Relaxed structures from a DFT study of these cases:
- MoCl5 adsorbed on a full inhibitor layer of butanethiol (bound by BuSH → C4H9S* + ½ H2; 6.1 per nm²) on bare W(110)
- the reaction [C4H9S]* + MoCl5 → Cl* + [C4H9S]MoCl4 at a full inhibitor layer of butanethiol (bound by BuSH → C4H9S* + ½ H2; 6.1 per nm²) on bare W(110)
- the reaction MoCl5 → MoCl4* + Cl* at a full inhibitor layer of butanethiol (bound by BuSH → C4H9S* + ½ H2; 6.1 per nm²) on bare W(110)
- MoCl5 adsorbed on a full inhibitor layer of butanethiol (bound by BuSH → C4H9S* + ½ H2; 6.1 per nm²), less one molecule per cell, on bare W(110)
- the reaction MoCl5 → MoCl5* (between the inhibitors) at a full inhibitor layer of butanethiol (bound by BuSH → C4H9S* + ½ H2; 6.1 per nm²), less one molecule per cell, on bare W(110)
- the reaction [C4H9S]* + MoCl5 → Cl* + [C4H9S]MoCl4 at a full inhibitor layer of butanethiol (bound by BuSH → C4H9S* + ½ H2; 6.1 per nm²), less one molecule per cell, on bare W(110)

They can include metastable forms and reference structures, such as a clean host or a free molecule. Learned potentials proposed many of the starting structures, and made any amorphous part.

A slab (C36Cl5H81MoS9W84), relaxed in r2SCAN+rVV10 with the first 42 atoms held:
216
Lattice="12.9382 0 0 -5.9863 11.47 0 0 0 32.5" pbc="T T F"
W 3.862 0.273 6
W 11.586 0.819 6
W 6.373 1.365 6
W 1.159 1.912 6
W 8.883 2.458 6
W 3.669 3.004 6
W -1.545 3.55 6
W 6.179 4.096 6
W 0.965 4.643 6
W 8.69 5.189 6
W 3.476 5.735 6
W -1.738 6.281 6
W 5.986 6.827 6
W 0.772 7.374 6
W 8.497 7.92 6
W 3.283 8.466 6
W -1.931 9.012 6
W 5.793 9.558 6
W 0.579 10.104 6
W -4.635 10.651 6
W 3.09 11.197 6
W 0 0 8.235
W 7.724 0.546 8.235
W 2.51 1.092 8.235
W 10.235 1.639 8.235
W 5.021 2.185 8.235
W -0.193 2.731 8.235
W 7.531 3.277 8.235
W 2.317 3.823 8.235
W 10.042 4.37 8.235
W 4.828 4.916 8.235
W -0.386 5.462 8.235
W 7.338 6.008 8.235
W 2.124 6.554 8.235
W -3.09 7.101 8.235
W 4.635 7.647 8.235
W -0.579 8.193 8.235
W 7.145 8.739 8.235
W 1.931 9.285 8.235
W -3.283 9.832 8.235
W 4.441 10.378 8.235
W -0.772 10.924 8.235
W 6.377 1.34 10.449
W 3.704 3.005 10.438
W -1.752 6.283 10.444
W 5.791 9.577 10.425
W 3.848 0.277 10.457
W 11.572 0.834 10.484
W 1.141 1.919 10.468
W 8.879 2.465 10.493
W -1.547 3.562 10.514
W 6.18 4.09 10.515
W 0.982 4.651 10.456
W 8.688 5.178 10.515
W 3.481 5.723 10.51
W 5.994 6.81 10.467
W 0.774 7.352 10.476
W 8.491 7.93 10.455
W 3.285 8.448 10.46
W -1.934 9.024 10.464
W 0.583 10.092 10.456
W -4.645 10.656 10.456
W 3.098 11.192 10.469
W 4.676 7.705 12.542
W 7.711 0.421 12.607
W 2.48 1.118 12.578
W 2.292 3.749 12.554
W -3.047 7.149 12.597
W -0.559 8.258 12.601
W 7.199 8.765 12.611
W 1.984 9.272 12.644
W 6.953 11.421 12.61
W 10.253 1.634 12.729
W 4.979 2.192 12.737
W -0.215 2.818 12.723
W 7.481 3.156 12.678
W -0.453 5.546 12.711
W 4.489 10.313 12.746
W -0.812 10.975 12.651
W 10.002 4.396 12.772
W 4.8 4.904 12.806
W 7.343 6.033 12.775
W -3.234 9.802 12.763
W 2.104 6.49 12.857
S 8.199 4.545 14.429
S 1.021 4.561 14.411
Cl 8.555 1.566 14.548
S -2.027 6.029 14.498
S 3.998 6.495 14.47
S -4.433 11.284 14.471
S 11.809 1.623 14.599
S -1.57 9.422 14.642
S 4.165 3.383 14.676
S 6.912 7.636 14.68
Mo 0.676 10.227 14.68
Cl 5.438 0.799 14.92
Cl 1.614 8.055 14.958
Cl 4.665 10.144 15.086
H 1.332 1.876 15.683
H -4.564 9.177 15.735
H 10.664 3.365 15.817
H -3.932 7.549 15.905
C 1.754 0.915 15.976
H 6.174 2.93 15.984
H 2.692 4.558 16.004
C 8.104 8.154 15.984
H 2.83 1.037 16.102
C 11.291 2.528 16.132
C 1.677 4.92 16.148
H -0.237 5.997 16.077
C -1.209 6.457 16.14
H -1.061 7.532 16.065
C 5.22 3.385 16.232
C 7.994 4.949 16.219
H 1.686 6.004 16.206
H 6.972 5.317 16.258
H 8.649 5.808 16.305
C 4.281 6.654 16.352
H 5.352 6.845 16.352
H -2.847 10.494 16.408
H -0.716 2.921 16.534
H 5.385 4.427 16.481
C -2.125 9.693 16.496
H 4.087 5.653 16.725
H -2.64 8.768 16.732
Cl 1.873 10.847 16.702
H 3.673 8.679 16.833
H 10.954 0.548 16.914
H 9.555 1.545 16.968
H -0.007 0.313 17.056
C 10.633 1.573 17.121
C 1.078 0.278 17.181
H 4.578 1.596 17.249
C 3.561 7.668 17.221
H -4.654 10.688 17.21
H -0.554 10.942 17.241
H 7.718 3.053 17.256
H 1.18 3.215 17.322
H 9.341 3.692 17.32
C 8.293 3.977 17.341
H 2.488 7.476 17.254
C 7.405 8.086 17.336
H 6.572 8.799 17.316
C 4.511 2.68 17.381
H 3.443 2.92 17.36
C 1.085 4.296 17.385
C -1.924 6.063 17.41
H -2.947 6.433 17.401
H 0.024 4.514 17.5
H -1.99 4.975 17.493
H 6.956 7.099 17.476
H -0.253 9.25 17.461
C -1.046 10.005 17.495
C 1.494 0.925 18.501
H 2.582 1.018 18.526
H 1.118 1.944 18.529
H -3.784 7.692 18.524
C 8.293 8.362 18.544
H -4.227 9.365 18.478
C 10.936 1.901 18.578
H 2.885 4.528 18.556
C 1.833 4.814 18.621
H 6.934 5.024 18.633
H 1.827 5.908 18.601
H -0.161 6.34 18.616
C -1.21 6.637 18.634
H -1.203 7.722 18.556
H -0.923 1.862 18.748
H 6.161 2.787 18.717
C 5.106 3.057 18.731
C 7.976 4.696 18.659
H 8.567 5.613 18.705
C 4.09 7.599 18.656
H 5.109 7.982 18.69
H 10.643 2.933 18.8
H 5.07 4.147 18.846
C -1.544 10.136 18.938
H 4.144 6.556 18.994
H -2.226 10.988 19.001
H -2.131 9.266 19.242
H 3.076 9.424 19.234
H 9.146 0.955 19.349
H 4.571 11.384 19.34
C 10.225 0.94 19.52
C 3.204 8.403 19.599
H 0.253 11.167 19.585
H 2.205 7.96 19.665
H 6.908 11.394 19.665
C 1.008 0.206 19.753
H 4.502 1.32 19.884
C 4.448 2.408 19.94
H 7.74 2.918 19.906
C 8.225 3.894 19.931
C 1.248 4.337 19.944
C 7.566 8.198 19.871
H 0.27 9.44 19.893
C -0.372 10.324 19.893
H 3.398 2.687 20.027
H 0.197 4.612 20.034
H -1.898 5.138 20.049
C -1.837 6.225 19.96
H 7.158 7.189 19.976
H 6.734 8.901 19.958
H -4.408 10.77 19.95
H 1.307 3.253 20.05
H 9.288 3.719 20.096
H -2.852 6.614 20.069
H 1.104 0.848 20.632
H 10.411 1.179 20.57
H 3.618 8.443 20.609
H 8.237 8.378 20.715
H 7.843 4.434 20.801
H 1.784 4.78 20.786
H -1.25 6.596 20.802
H 4.951 2.714 20.86
H -0.709 10.5 20.917

A slab (C32ClH72S8W84), relaxed in r2SCAN+rVV10 with the first 42 atoms held:
197
Lattice="12.9382 0 0 -5.9863 11.47 0 0 0 32.5" pbc="T T F"
W 3.862 0.273 6
W 11.586 0.819 6
W 6.373 1.365 6
W 1.159 1.912 6
W 8.883 2.458 6
W 3.669 3.004 6
W -1.545 3.55 6
W 6.179 4.096 6
W 0.965 4.643 6
W 8.69 5.189 6
W 3.476 5.735 6
W -1.738 6.281 6
W 5.986 6.827 6
W 0.772 7.374 6
W 8.497 7.92 6
W 3.283 8.466 6
W -1.931 9.012 6
W 5.793 9.558 6
W 0.579 10.104 6
W -4.635 10.651 6
W 3.09 11.197 6
W 0 0 8.235
W 7.724 0.546 8.235
W 2.51 1.092 8.235
W 10.235 1.639 8.235
W 5.021 2.185 8.235
W -0.193 2.731 8.235
W 7.531 3.277 8.235
W 2.317 3.823 8.235
W 10.042 4.37 8.235
W 4.828 4.916 8.235
W -0.386 5.462 8.235
W 7.338 6.008 8.235
W 2.124 6.554 8.235
W -3.09 7.101 8.235
W 4.635 7.647 8.235
W -0.579 8.193 8.235
W 7.145 8.739 8.235
W 1.931 9.285 8.235
W -3.283 9.832 8.235
W 4.441 10.378 8.235
W -0.772 10.924 8.235
W 6.384 1.372 10.45
W 8.861 2.47 10.446
W -1.93 8.996 10.449
W 5.793 9.572 10.45
W -4.609 10.636 10.436
W 3.875 0.27 10.469
W 11.586 0.82 10.458
W 1.158 1.913 10.474
W 3.699 3.006 10.455
W -1.512 3.553 10.468
W 6.181 4.115 10.513
W 0.962 4.632 10.481
W 8.676 5.197 10.471
W 3.478 5.731 10.495
W -1.753 6.278 10.463
W 5.975 6.823 10.506
W 0.753 7.355 10.47
W 8.483 7.907 10.483
W 3.276 8.476 10.485
W 0.579 10.107 10.472
W 3.091 11.2 10.481
W 10.169 1.68 12.579
W 2.26 3.743 12.6
W 10.037 4.371 12.594
W -3.052 7.159 12.635
W 4.658 7.745 12.627
W -0.557 8.227 12.637
W 1.881 9.252 12.631
W -0.766 10.924 12.582
W 6.943 11.426 12.559
W 7.734 0.567 12.681
W 2.535 1.095 12.661
W 4.99 2.163 12.678
W 7.508 3.209 12.658
W 2.13 6.594 12.668
W 7.174 8.777 12.678
W -3.281 9.844 12.673
W 4.42 10.414 12.728
W -0.273 2.661 12.774
W 4.774 4.911 12.814
W -0.403 5.472 12.785
W 7.35 6.044 12.843
S 11.614 0.826 14.338
S 0.784 4.132 14.418
S 8.522 4.546 14.402
S 3.755 6.482 14.456
S -1.468 6.879 14.537
S 4.452 3.293 14.733
Cl 2.539 10.5 14.678
S -3.713 11.183 14.694
S 6.865 7.605 14.756
H 6.626 2.88 15.708
H 0.397 7.846 15.739
H -1.006 8.925 15.736
H -1.453 11.216 15.674
H 9.002 7.331 15.904
C -0.682 7.896 15.908
C 3.544 0.081 16.007
C 5.782 3.493 16.023
H 6.079 4.542 15.99
H -4.557 8.979 16.017
H 0.169 0.57 16.126
C 12.024 0.714 16.144
H 3.566 1.17 16.079
C 8.11 7.925 16.098
C 1.171 4.56 16.173
H 2.259 4.617 16.162
C 8.885 4.695 16.203
H 9.678 5.447 16.245
H 10.188 2.998 16.272
H 0.754 5.555 16.322
C 4.125 6.41 16.264
H 5.173 6.705 16.309
H 5.414 10.131 16.354
H 4.05 5.348 16.5
H 11.791 1.692 16.561
H 7.991 5.085 16.686
H 8.547 2.65 16.778
C 9.341 3.402 16.837
H 1.067 2.568 16.945
C 5.34 11.079 16.903
H 3.4 8.295 17.034
H 4.273 11.307 16.997
H 2.217 6.995 17.085
H -0.396 3.518 17.207
C 0.699 3.566 17.205
C 3.28 7.221 17.22
H -2.198 7.433 17.343
C -1.109 7.382 17.267
H -2.683 9.847 17.307
C -2.898 10.921 17.316
C 5.248 3.091 17.386
H -0.846 6.321 17.372
H 6.962 6.626 17.381
C 7.443 7.61 17.429
H -3.991 11.002 17.379
H 5.238 2.002 17.458
H 4.198 3.404 17.479
H 6.623 8.321 17.59
H 6.931 10.417 18.201
C 9.724 3.651 18.299
H 10.671 4.204 18.34
H 0.604 8.186 18.29
H -0.801 9.221 18.337
C 5.978 10.95 18.292
C -0.483 8.176 18.409
H 4.772 0.042 18.538
H 3.434 1.169 18.547
H 7.074 3.329 18.492
H 6.067 4.764 18.455
H 9.132 6.84 18.501
C 3.677 0.101 18.564
C 6.037 3.671 18.552
C 1.2 3.948 18.596
H 2.294 4.001 18.573
C 3.714 6.862 18.646
C 8.378 7.624 18.632
H 12.221 0.476 18.668
H 10.558 1.688 18.664
H 3.711 5.77 18.746
H -4.017 8.573 18.667
H 8.979 4.311 18.759
H 0.852 4.958 18.842
H 4.759 7.161 18.781
H 4.832 9.243 18.958
H 8.864 1.841 19.114
C 9.824 2.365 19.103
C 5.074 10.251 19.294
H 1.128 1.959 19.449
H 4.133 10.794 19.409
H 2.724 8.538 19.62
H -0.331 2.911 19.729
C 0.759 2.964 19.669
H 1.855 7.011 19.748
C 2.849 7.461 19.746
C -0.856 7.612 19.774
C 5.452 3.29 19.906
H 7.117 6.439 19.941
H -0.526 6.573 19.875
C 7.643 7.398 19.946
H -1.938 7.621 19.921
H -2.54 9.905 19.941
H -3.924 10.995 19.891
C -2.831 10.954 19.854
H 5.448 2.205 20.039
H 4.418 3.635 19.997
H 10.116 2.552 20.138
H 6.899 8.18 20.119
H 5.54 10.175 20.279
H -0.401 8.185 20.585
H 3.538 0.008 20.733
H 1.135 3.249 20.654
H 6.022 3.727 20.729
H 3.292 7.289 20.729
H 8.329 7.397 20.796

A slab (C32Cl5H72MoS8W84, net moment 1.9 μB), relaxed in r2SCAN+rVV10 with the first 42 atoms held:
202
Lattice="12.9382 0 0 -5.9863 11.47 0 0 0 30" pbc="T T F"
W 3.862 0.273 6
W 11.586 0.819 6
W 6.373 1.365 6
W 1.159 1.912 6
W 8.883 2.458 6
W 3.669 3.004 6
W -1.545 3.55 6
W 6.179 4.096 6
W 0.965 4.643 6
W 8.69 5.189 6
W 3.476 5.735 6
W -1.738 6.281 6
W 5.986 6.827 6
W 0.772 7.374 6
W 8.497 7.92 6
W 3.283 8.466 6
W -1.931 9.012 6
W 5.793 9.558 6
W 0.579 10.104 6
W -4.635 10.651 6
W 3.09 11.197 6
W 0 0 8.235
W 7.724 0.546 8.235
W 2.51 1.092 8.235
W 10.235 1.639 8.235
W 5.021 2.185 8.235
W -0.193 2.731 8.235
W 7.531 3.277 8.235
W 2.317 3.823 8.235
W 10.042 4.37 8.235
W 4.828 4.916 8.235
W -0.386 5.462 8.235
W 7.338 6.008 8.235
W 2.124 6.554 8.235
W -3.09 7.101 8.235
W 4.635 7.647 8.235
W -0.579 8.193 8.235
W 7.145 8.739 8.235
W 1.931 9.285 8.235
W -3.283 9.832 8.235
W 4.441 10.378 8.235
W -0.772 10.924 8.235
W 3.278 8.456 10.449
W 3.858 0.276 10.453
W 11.582 0.811 10.479
W 6.375 1.357 10.458
W 1.167 1.912 10.49
W 8.881 2.467 10.463
W 3.683 3.006 10.463
W -1.549 3.557 10.49
W 6.17 4.102 10.46
W 0.956 4.628 10.478
W 8.694 5.186 10.453
W 3.463 5.726 10.499
W -1.743 6.295 10.463
W 5.983 6.827 10.466
W 0.771 7.358 10.498
W 8.488 7.918 10.458
W -1.922 9.006 10.461
W 5.801 9.567 10.485
W 0.58 10.101 10.465
W -4.625 10.653 10.463
W 3.094 11.207 10.485
W 7.708 0.553 12.615
W 2.519 1.086 12.618
W -0.225 2.679 12.608
W 7.513 3.268 12.639
W 10.03 4.373 12.618
W 4.827 4.929 12.649
W 7.341 5.997 12.649
W 2.162 6.617 12.617
W -0.567 8.2 12.648
W 7.159 8.729 12.615
W -3.283 9.813 12.64
W 4.404 10.316 12.613
W -0.784 10.922 12.648
W 5.018 2.174 12.652
W -3.098 7.093 12.652
W 4.635 7.623 12.689
W 1.911 9.275 12.689
W 10.21 1.636 12.779
W 2.331 3.804 12.784
W -0.41 5.465 12.784
W 6.961 11.448 12.782
S 0.559 3.972 14.434
S 11.165 0.126 14.462
S 9.063 3.137 14.529
S 4.118 3.488 14.519
S -1.511 6.91 14.516
S 6.377 7.275 14.483
S 0.793 10.65 14.482
S -4.112 11.135 14.531
H 6.623 1.225 15.72
H 8.27 8.079 15.715
H 3.761 0.467 15.776
H 5.796 4.605 15.815
H 8.884 5.185 15.762
H -1.308 8.901 15.838
C 7.16 0.297 15.943
H 8.232 0.503 15.91
C 7.2 8.13 15.94
H 4.633 9.013 15.893
H 6.89 9.177 15.908
H 3.148 9.906 15.901
C 2.691 0.494 16.004
H 2.362 1.535 15.998
C 9.416 4.257 15.99
C 4.74 4.413 16.028
H 10.489 4.462 15.977
H 4.199 5.363 16.033
H 0.114 7.846 16.032
C -0.979 7.876 16.033
C 4.89 11.117 16.233
C 0.481 3.846 16.276
H 0.2 1.719 16.393
H -1.293 2.632 16.361
C 4.117 9.832 16.403
H 1.522 3.847 16.606
H 0.025 4.782 16.604
H 10.364 0.506 16.671
H 5.89 11.065 16.67
C -0.278 2.629 16.772
H 5.003 2.621 17.182
H 7.887 3.4 17.228
H 7.178 6.414 17.224
H -2.68 7.249 17.179
C 6.83 7.454 17.242
H -3.313 10.202 17.228
H -0.34 10.969 17.237
C 0.745 11.128 17.246
C 4.544 3.611 17.296
C 8.963 3.606 17.28
C -1.589 7.298 17.29
H 5.741 7.407 17.339
H 1.197 10.137 17.343
C -3.655 11.244 17.286
H 9.454 2.632 17.392
H -1.247 6.267 17.431
H -4.746 11.2 17.388
H 3.478 3.442 17.479
H 3.667 7.354 17.596
H 2.162 8.253 17.598
C 3.922 9.493 17.878
C 3.15 8.198 18.062
C -0.294 2.636 18.302
H 6.209 4.515 18.321
H 4.012 0.51 18.416
C 7.119 0.512 18.45
H 8.2 0.7 18.422
H 6.649 1.498 18.359
H 8.777 5.439 18.397
H 8.509 8.188 18.372
H -1.547 9.148 18.395
H 7.109 9.229 18.424
H 4.897 9.422 18.373
H 3.396 10.312 18.381
C 2.922 0.452 18.521
C 5.145 4.325 18.507
C 9.278 4.47 18.499
H 10.349 4.691 18.511
C -1.226 8.108 18.533
C 7.416 8.177 18.451
H 2.57 1.488 18.573
H 4.671 5.307 18.614
H 12.435 0.501 18.671
H 10.901 1.377 18.687
H 0.73 2.698 18.675
H -0.768 3.559 18.651
H -0.137 8.13 18.651
C 11.959 1.444 18.953
Cl 1.561 5.448 19.012
H 2.995 7.965 19.115
H 5.44 2.549 19.727
H -2.94 7.518 19.739
C 4.964 3.531 19.793
H 7.807 3.601 19.842
C 8.879 3.809 19.811
H 7.297 6.505 19.834
C -1.848 7.523 19.792
C 6.987 7.551 19.771
H -3.07 10.173 19.813
C -3.429 11.206 19.813
H -0.321 11.166 19.84
C 0.757 11.331 19.773
H 9.407 2.863 19.949
H -1.517 6.494 19.941
H 5.9 7.578 19.885
H 1.242 10.358 19.89
H 12.029 1.533 20.038
H 3.908 3.371 20.013
H -4.512 11.187 19.955
H 7.036 0.484 20.619
H 5.397 4.056 20.645
H 7.425 8.078 20.619
H 2.985 0.248 20.675
H 9.123 4.448 20.661
H -1.546 8.083 20.677
Cl 1.55 3.003 21.23
Mo 1.46 5.398 21.313
Cl 1.358 7.78 21.299
Cl -0.525 5.266 22.377
Cl 3.363 5.465 22.509

A slab (C32Cl5H72MoS8W84, net moment 1.9 μB), relaxed in r2SCAN+rVV10 with the first 42 atoms held:
202
Lattice="12.9382 0 0 -5.9863 11.47 0 0 0 30" pbc="T T F"
W 3.862 0.273 6
W 11.586 0.819 6
W 6.373 1.365 6
W 1.159 1.912 6
W 8.883 2.458 6
W 3.669 3.004 6
W -1.545 3.55 6
W 6.179 4.096 6
W 0.965 4.643 6
W 8.69 5.189 6
W 3.476 5.735 6
W -1.738 6.281 6
W 5.986 6.827 6
W 0.772 7.374 6
W 8.497 7.92 6
W 3.283 8.466 6
W -1.931 9.012 6
W 5.793 9.558 6
W 0.579 10.104 6
W -4.635 10.651 6
W 3.09 11.197 6
W 0 0 8.235
W 7.724 0.546 8.235
W 2.51 1.092 8.235
W 10.235 1.639 8.235
W 5.021 2.185 8.235
W -0.193 2.731 8.235
W 7.531 3.277 8.235
W 2.317 3.823 8.235
W 10.042 4.37 8.235
W 4.828 4.916 8.235
W -0.386 5.462 8.235
W 7.338 6.008 8.235
W 2.124 6.554 8.235
W -3.09 7.101 8.235
W 4.635 7.647 8.235
W -0.579 8.193 8.235
W 7.145 8.739 8.235
W 1.931 9.285 8.235
W -3.283 9.832 8.235
W 4.441 10.378 8.235
W -0.772 10.924 8.235
W 3.277 8.456 10.447
W 3.858 0.276 10.452
W 11.581 0.811 10.48
W 6.375 1.357 10.459
W 1.166 1.911 10.49
W 8.88 2.467 10.462
W 3.683 3.005 10.461
W -1.549 3.557 10.49
W 6.17 4.103 10.46
W 0.956 4.627 10.479
W 8.694 5.186 10.453
W 3.463 5.726 10.498
W -1.744 6.294 10.461
W 5.983 6.826 10.465
W 0.771 7.358 10.497
W 8.488 7.918 10.459
W -1.922 9.007 10.46
W 5.802 9.567 10.486
W 0.58 10.101 10.464
W -4.625 10.653 10.462
W 3.093 11.208 10.486
W 7.709 0.552 12.618
W 2.519 1.087 12.619
W 5.018 2.173 12.65
W -0.224 2.68 12.605
W 7.513 3.268 12.639
W 10.032 4.372 12.62
W 4.827 4.93 12.649
W 7.341 5.997 12.648
W 2.164 6.619 12.615
W -3.099 7.093 12.65
W -0.566 8.201 12.647
W 7.158 8.729 12.616
W -3.282 9.813 12.639
W 4.403 10.313 12.611
W -0.784 10.922 12.646
W 4.635 7.623 12.688
W 1.911 9.274 12.687
W 10.207 1.636 12.779
W 2.334 3.8 12.783
W -0.415 5.465 12.783
W 6.964 11.444 12.782
S 0.564 3.979 14.427
S 11.165 0.126 14.457
S 9.057 3.134 14.531
S 4.117 3.485 14.518
S -1.512 6.908 14.513
S 6.375 7.272 14.484
S 0.789 10.649 14.483
S -4.113 11.128 14.53
H 6.602 1.221 15.72
H 8.268 8.073 15.715
H 3.756 0.471 15.772
H 5.785 4.63 15.804
H 8.847 5.174 15.768
H -1.288 8.893 15.84
C 7.145 0.297 15.944
H 8.216 0.51 15.915
C 7.198 8.134 15.935
H 4.634 9.028 15.91
H 6.895 9.183 15.894
H 3.147 9.92 15.914
C 2.686 0.492 16
H 2.35 1.531 15.994
C 9.399 4.256 15.992
C 4.734 4.418 16.024
H 10.468 4.483 15.973
H 4.175 5.358 16.033
H 0.121 7.82 16.034
C -0.971 7.864 16.033
C 4.891 11.137 16.229
H -1.288 2.647 16.339
C 0.488 3.861 16.268
H 0.205 1.735 16.402
C 4.118 9.851 16.413
H 1.529 3.855 16.598
H 0.037 4.8 16.594
H 10.361 0.53 16.656
H 5.89 11.091 16.669
C -0.279 2.648 16.766
H 5.036 2.632 17.178
H 7.9 3.35 17.234
H 7.149 6.424 17.225
H -2.681 7.251 17.175
C 6.815 7.467 17.239
H -3.299 10.204 17.229
H -0.354 10.953 17.23
C 0.729 11.121 17.244
C 4.562 3.615 17.295
C 8.968 3.597 17.284
C -1.59 7.291 17.289
H 5.726 7.436 17.333
H 1.189 10.133 17.34
C -3.654 11.241 17.283
H 9.496 2.644 17.406
H -1.256 6.257 17.432
H -4.745 11.183 17.383
H 3.501 3.43 17.491
H 3.675 7.388 17.634
H 2.169 8.285 17.646
C 3.931 9.53 17.893
C 3.163 8.236 18.099
C -0.316 2.67 18.295
H 6.229 4.533 18.303
H 3.999 0.543 18.409
H 8.169 0.706 18.429
H 6.607 1.483 18.366
H 8.698 5.425 18.391
C 7.409 8.185 18.448
H 8.501 8.181 18.373
H -1.54 9.141 18.39
H 7.116 9.241 18.42
H 4.909 9.467 18.383
H 3.407 10.354 18.388
C 2.911 0.461 18.517
C 7.091 0.504 18.453
C 5.166 4.343 18.496
C 9.245 4.482 18.498
H 10.304 4.755 18.506
C -1.225 8.101 18.531
H 2.537 1.489 18.573
H -0.82 3.583 18.628
H 4.69 5.325 18.593
H 12.474 0.534 18.678
H 10.914 1.361 18.681
H 0.702 2.763 18.68
H -0.137 8.117 18.653
C 11.968 1.464 18.951
Cl 1.6 5.451 19.008
H 3.02 8.011 19.155
H 5.478 2.588 19.743
H -2.946 7.511 19.728
H 7.824 3.54 19.845
C 4.993 3.566 19.793
C 8.882 3.812 19.815
H 7.263 6.516 19.832
C -1.854 7.522 19.789
C 6.967 7.566 19.767
H -3.045 10.177 19.803
H -0.345 11.133 19.834
C -3.418 11.204 19.81
C 0.731 11.311 19.771
H -1.52 6.495 19.948
H 5.88 7.606 19.877
H 1.227 10.343 19.884
H 12.031 1.562 20.036
H 9.465 2.901 19.964
H 3.938 3.398 20.014
H -4.5 11.169 19.961
H 7 0.462 20.622
H 5.419 4.109 20.637
H 7.408 8.088 20.617
H 2.995 0.249 20.671
H 9.084 4.472 20.659
H -1.56 8.087 20.673
Cl 1.591 2.985 21.205
Mo 1.466 5.378 21.307
Cl 1.334 7.758 21.317
Cl -0.534 5.205 22.337
Cl 3.351 5.457 22.532
